Calculated properties

| formula | symmetry | theory | G [GPa] | modulus of elasticity [GPa] |
|---|---|---|---|---|
| LuNi | I4$_{1}$/amd | r²SCAN | 31 | 83 |
| LiSr$_{2}$IrO$_{6}$ | Cmc2$_{1}$ | r²SCAN | 35 | 93 |
| KH2S3 | P1 | r2SCAN+rVV10 | 5 | 14 |
| potassium tetrabromogallate (KGaBr$_{4}$) | R3c | r2SCAN+rVV10 | 3 | 9 |
| Mn2FeRh4Sb | P4/mmm | r²SCAN | 54 | 148 |
| TiGeVO6 | P42nm | r2SCAN+U | 129 | 327 |
| ScZr$_{23}$N$_{32}$ | Pm | r²SCAN | 94 | 245 |
| MnFe6Ga6 | Immm | r²SCAN | 69 | 176 |
| YZr$_{2}$VO$_{8}$ | I$\bar{4}$2m | r²SCAN | 33 | 93 |
| beta-Mg3As2 | P-3m1 | r²SCAN | 26.5 | 69 |
| Sc$_{4}$Hf$_{4}$SnC$_{6}$ | P2/m | r²SCAN | 71 | 177 |
| Li$_{9}$Co$_{8}$Al$_{19}$ | P$\bar{3}$1m | r²SCAN | 73 | 181 |
| Ta4Ir5Ga | P2/m | r²SCAN | 104 | 278 |
| Mn$_{4}$As$_{3}$Te | Cmmm | r²SCAN | 39 | 98 |
| W$_{4}$O$_{11}$ | P2/m | r²SCAN | 67 | 173 |
| LiV2Mo2O8(AsO4) | P21/c | r2SCAN+rVV10 | 32 | 74 |
| HfVAlC | P6$_{3}$mc | PBEsol | 115 | 278 |
| K$_{2}$MgAu$_{9}$ | Pmm2 | r²SCAN | 26 | 71 |
| Hf3TiPo2 | Pmma | r2SCAN+D4 | 29 | 71 |
| Sc$_{3}$AsSe$_{3}$ | Pm$\bar{3}$m | r2SCAN+rVV10 | 54 | 133 |
| RbHf9N10 | P-6m2 | r²SCAN | 134 | 333 |
| KCu$_{3}$S$_{2}$ | C2/m | r²SCAN | 22 | 56 |
| BaLaCuTiO$_{6}$ | P4/mmm | r²SCAN | 95 | 238 |
| Fe$_{3}$O$_{3}$(AsO$_{4}$) | R3m | r²SCAN | 52 | 140 |